First-principles data

* Zn7Ag2Ca3 (C2/m), neutral Ca_Ag defect, 36 atoms/cell: PBEsol average DOS within approximately ±0.4 eV of the Fermi level 0.456 states/eV per atom
* AlGaInCoIr2Ti3 (Pm): MACE-MPA-0 (machine-learned potential) E_form -0.64 eV per atom
* ordered Sr0.75Ca0.25S(110) surface (P4/mmm), 11.8 Å thick film: HISS IP 5.54 eV
* GaPd9Zr2 (P4/mmm), Ti_Zr defect, 1/4 substitution: vdW-DF2 energy of substitution 0.89 eV
* Ti3InAl2 (P4/mmm), (101) surface, 8.4 Å film: HSE06 workfunction 3.76 eV
* A15 Mo3Ge, Sb_Ge defect, 1/8 substitution: r2SCAN average DOS within approximately ±0.4 eV of the Fermi level 0.492 states/eV per atom
* PbTiO4 (I4_1md), neutral V_Ti defect, 24 atoms/cell: SOGGA maximum local spin moment 0.474 μ_B
* CuAsO4 (I-4), Au_Cu defect, 1/4 substitution: r2SCAN+D3(BJ)-ATM calculated max. energy gap near EF 1.313 eV, calculated ε(lowest unoccupied) − ε(highest occupied) 0.972 eV
* K2CsOCl (P4/mbm): HSE06 volumetric mass density 2.863 g/cm³, mean nearest-neighbour distance 2.862 Å, a 7.225 Å, length of lattice vector c 5.835 Å, average nearest-neighbor distance around Cs (CN = 2) 2.917 Å
* Zn2Hg2SeTe3(11-20) surface (P3m1), 6.6 Å thick film: WC IP 5.40 eV
* GaAlSSe2 (Cc): HSE06 a 6.623 Å, b-axis length 11.69 Å, length of lattice vector c 6.672 Å, volumetric mass density 3.891 g/cm³, mean nearest-neighbour distance 2.291 Å, lattice angle β of the conventional cell 108.6 deg
* RhHf5Sb2(101) surface (I4/mcm), 7.3 Å thick film: HSE06 workfunction 3.67 eV
* AgCs5Br4(110) surface (I4/mmm), 14.5 Å thick film: PBEsol+D3 EA 1.28 eV
* In6P4AsSb (C2), neutral O_i defect, 36 atoms per supercell, pure elements as reference: r2SCAN formation enthalpy -1.47 eV
* LaAgPb (P63mc), (11-20) surface, 9.7 Å film: SOGGA workfunction 3.44 eV
* AlPt2CaGe(100) surface (P4/nmm), 4.1 Å thick film: MACE-MPA-0 (machine-learned potential) γ_surf 0.93 J m-2